Computed values

CH₃CH₂I(ads) → CH₂CH₂I(ads) + H(ads) on Ru(0001) at a PhEt precoverage of 1.3 nm⁻², 1.59 nm² cell, PhEt: ethylbenzene; r2SCAN+rVV10//rev-vdW-DF2 (remark: the same calculation in rev-vdW-DF2 missed its lab check on clean surfaces' barriers; a reactant or product has no intact minimum; the clean surface's cell may differ in width; the clean surface's value is doubtful; further bonds break past the saddle); transition-state energy relative to that on the clean surface, both referenced to the gas phase 0.26 eV
the reaction Ir(EtCp)(chd)* → Ir(cyclo[CH2CHCHCHCHCH])(EtCp)* + H* on Ir(111) precovered with 5.0 O per nm², 1.61 nm² cell, chd: 1,3-cyclohexadiene; rev-vdW-DF2 (remark: this method missed its lab check on clean surfaces' barriers); transition-state energy relative to that on the clean surface, both referenced to the gas phase -0.04 eV
reaction chd* → cyclo[CH₂CHCHCHCHCH]* + H* on Mo(110) precovered with 1.7 C₆H₆ per nm², 1.75 nm² cell, chd: 1,3-cyclohexadiene; r2SCAN+rVV10//rev-vdW-DF2 (remark: the same calculation in rev-vdW-DF2 missed its lab check on clean surfaces' barriers; the clean surface's cell may differ in width); transition-state energy relative to that on the clean surface, both referenced to the gas phase 0.24 eV